DFT results

Within optB88-vdW//rev-vdW-DF2, adsorbed layer of N atoms on Ru(10-11) (0.93 nm² cell) is found to have an integral formation energy per adsorbate at 1.1 nm⁻², referred to gaseous N2 of -1.09 eV, an integral formation energy per adsorbate at 4.3 nm⁻², referred to gaseous N2 of -0.95 eV, an integral formation energy per adsorbate at 7.6 nm⁻², referred to gaseous N2 of -0.74 eV, an integral formation energy per adsorbate at 8.6 nm⁻², referred to gaseous N2 of -0.68 eV, an integral formation energy per adsorbate at 9.7 nm⁻², referred to gaseous N2 of -0.53 eV and an integral formation energy per adsorbate at 11.9 nm⁻², referred to gaseous N2 of -0.22 eV.

the OH adsorbate layer on the Si termination of hexagonal MoSi2(10-11) (1.07 nm² cell) was studied in RPBE//rev-vdW-DF2 (remark: not checked against measurements; lies above a mixture of thinner and denser layers in rev-vdW-DF2), where its ΔEf per adsorbate at 5.6 nm^-2 vs. H2O(g) and H2(g), mean equals -0.62 eV.

an adlayer of atomic Ru on Ru/Si-terminated CsCl-type RuSi(110) (0.97 nm² cell) was studied in RPBE//rev-vdW-DF2 (remark: not checked against measurements; the surface itself rearranges; lies above a mixture of thinner and denser layers in rev-vdW-DF2; the program warned about an electronic state), where its integral formation energy per adsorbate at 10.3 nm⁻², Ru(s) reference equals 0.96 eV.

Within RPBE//rev-vdW-DF2, an adlayer of atomic Mo on Mo(111) (1.2 nm² cell) (remark: not checked against measurements; a forced packing, past saturation) is found to have an integral formation energy per adsorbate at 18.3 nm⁻², Mo(s) reference of 0.25 eV.